DFT results

| crystal | space group | system | functional | remark | result |
|---|---|---|---|---|---|
| TaN | P-62m | B migration by the interstitial mechanism, at rest B takes a site of N and pushes that atom out, in the slowest direction, within the (001) plane | r²SCAN + harmonic transition-state theory | not checked against measurements; one saddle of the network is mostly a move of host atoms, with an assumed prefactor; most of the impurity would be trapped at vacancies, so a measured diffusivity would be lower | log₁₀ D (D in m²/s) at 100 °C -53.0; log₁₀ D (D in m²/s) at 400 °C -32.5; log₁₀ D (D in m²/s) at 800 °C -23.0; Arrhenius activation energy Ea of diffusion at 400 °C 3.40 eV; log10 of the diffusion pre-exponential factor D0 (m²/s) at 400 °C -7.0 |
| rhenium (Re) | P6₃/mmc | fluorine hopping between interstitial positions, fastest direction: [001] | PBEsol + harmonic transition-state theory on rescaled r²SCAN geometries and vibrations | not checked against measurements; most of the impurity would be trapped at vacancies, so a measured diffusivity would be lower; reaching this path from the most stable site may cost more | log₁₀ D (D in m²/s) at 100 °C -18.0; log₁₀ D (D in m²/s) at 400 °C -12.8; log₁₀ D (D in m²/s) at 800 °C -10.5; Arrhenius activation energy Ea of diffusion at 400 °C 0.84 eV; log10 of the diffusion pre-exponential factor D0 (m²/s) at 400 °C -6.5 |
| zirconium diboride (ZrB₂) | P6/mmm | chlorine hopping between interstitial positions, fastest direction: [001] | r²SCAN + harmonic transition-state theory | not checked against measurements; most of the impurity would be trapped at vacancies, so a measured diffusivity would be lower | log₁₀ D (D in m²/s) at 100 °C -21.6; log₁₀ D (D in m²/s) at 400 °C -14.8; log₁₀ D (D in m²/s) at 800 °C -11.7; Arrhenius activation energy Ea of diffusion at 400 °C 1.12 eV; log10 of the diffusion pre-exponential factor D0 (m²/s) at 400 °C -6.4 |
| tungsten semicarbide (W₂C) | P3̄1m | nitrogen hopping between interstitial positions, in its stable configuration N displaces C and occupies its site, in the direction of fastest diffusion, which lies in the (001) plane | r²SCAN + harmonic transition-state theory | not checked against measurements; the lowest interstitial has a host atom off its site, which may take a high barrier to reach; in the undisturbed crystal it would dissolve less, bind to vacancies more strongly and perhaps move faster; one saddle of the network is mostly a move of host atoms, with an assumed prefactor; most of the impurity would be trapped at vacancies, so a measured diffusivity would be lower; reaching this path from the most stable site may cost more | log₁₀ D (D in m²/s) at 100 °C -20.4; log₁₀ D (D in m²/s) at 400 °C -14.6; log₁₀ D (D in m²/s) at 800 °C -11.9; Arrhenius activation energy Ea of diffusion at 400 °C 0.96 eV; log10 of the diffusion pre-exponential factor D0 (m²/s) at 400 °C -7.4 |
| an extra F atom in amorphous Ru72B28 | - | mean over cells, no tunneling | RPBE + harmonic transition-state theory on rescaled r²SCAN geometries and vibrations | not checked against measurements; a most stable site has a host atom moved to another place, and a lower one may have been missed; a site's energy may be too low, if the glass itself settled; for H in metallic glasses such barriers are mostly above the measured ones; a learned potential made the glass; may be off by several orders of magnitude | log10 diffusivity (m²/s, 25 °C) -43.0; log10 diffusivity (m²/s, 100 °C) -35.7; log10 diffusivity (m²/s, 400 °C) -22.9 |
| niobium disilicide (NbSi₂) | P6₂22 | carbon hopping between interstitial positions, highest-D direction, (001) in-plane | RPBE + harmonic transition-state theory on rescaled r²SCAN geometries and vibrations | not checked against measurements | log₁₀ D (D in m²/s) at 100 °C -18.0; log₁₀ D (D in m²/s) at 400 °C -12.8; log₁₀ D (D in m²/s) at 800 °C -10.4; Arrhenius activation energy Ea of diffusion at 400 °C 0.87 eV; log10 of the diffusion pre-exponential factor D0 (m²/s) at 400 °C -6.3 |
| TaB2 | P6/mmm | C migration by the interstitial mechanism, in the slowest direction, along [001] | RPBE + harmonic transition-state theory on rescaled r²SCAN geometries and vibrations | not checked against measurements; the real crystal is probably full of vacancies, unlike this ideal one; most of the impurity would be trapped at vacancies, so a measured diffusivity would be lower | log₁₀ D (D in m²/s) at 100 °C -16.8; log₁₀ D (D in m²/s) at 400 °C -12.0; log₁₀ D (D in m²/s) at 800 °C -9.8; Arrhenius activation energy Ea of diffusion at 400 °C 0.79 eV; log10 of the diffusion pre-exponential factor D0 (m²/s) at 400 °C -6.1 |
| one sulfur atom introduced into the amorphous Ta₄N₅ structure | - | averaged over structural models, excluding tunneling | RPBE + harmonic transition-state theory on rescaled r²SCAN geometries and vibrations | not checked against measurements; a most stable site has a host atom moved to another place, and a lower one may have been missed; a site's energy may be too low, if the glass itself settled; mostly host atoms move at a saddle, so the prefactor is poor; leaves out a cell with no converged saddle; for H in metallic glasses such barriers are mostly above the measured ones; a learned potential made the glass; may be off by several orders of magnitude | log10 diffusivity (m²/s, 25 °C) -72.9; log10 diffusivity (m²/s, 100 °C) -59.6; log10 diffusivity (m²/s, 400 °C) -36.1 |